trigonal Bi2C43O9 [P321, No. 150] was studied in r2SCAN+rVV10, where its shear modulus equals 85 GPa and its Young's modulus equals 207 GPa.
Within GGA-PBE, monoclinic TiLa2CaO6 [P2_1/c, No. 14] is found to have a density of 5.54 g/cm³, an energy above competing phases of 33 meV/atom and a cohesive energy of 6.72 eV/atom.
Within HSEsol, NaCd2AlS4 [I-4] is found to have a net magnetic moment of 0.00 μB per atom.
Within HSE, beta-lutetium borate is found to have a calculated least direct gap of 7.35 eV.
orthorhombic RuPdF7 [Imma, No. 74] was studied in r2SCAN+rVV10, where its formation energy equals -1.76 eV per atom.
hexagonal Rh6CaSbAs3 [P-6m2, No. 187] was studied in GGA-PBEsol, where its volume equals 15.9 Å³ per atom.
Within HSE06+D3, rhombohedral NaSbTe2 [R-3m, No. 166] is found to have a formation energy of -0.51 eV per atom.
Within GGA-PBE, Li2Os3B2 [Pbam] is found to have a bulk modulus of 201 GPa.
Within r²SCAN, Ca4U2O9 [Cc] is found to have a formation energy of -3.47 eV per atom.
YPaO4 [C2/m] was studied in r²SCAN, where its electronic permittivity by r2SCAN equals 4.96.
cubic CrAuTl2F6 [Fm-3m, No. 225] was studied in r2SCAN with spin-orbit coupling in second variation, where its orbital moment of the most magnetic atom in r2SCAN equals -0.036 μB.
orthorhombic BeYO2F [Cmcm, No. 63] was studied in HSE, where its calculated least direct gap equals 6.94 eV.
tetragonal Mn2NaRbN2 [P4/nmm, No. 129] was studied in r²SCAN, where its net magnetic moment equals 0.00 μB per atom.
orthorhombic Ga2RhRuY2 [Pmn2_1, No. 31] was studied in GGA-PBE, where its volume equals 19.3 Å³ per atom.
VI2 [Pnma] was studied in HSE, where its calculated least direct gap equals 3.32 eV.
monoclinic Pd4Y5 [C2/c, No. 15] was studied in r²SCAN, where its formation energy equals -0.79 eV per atom.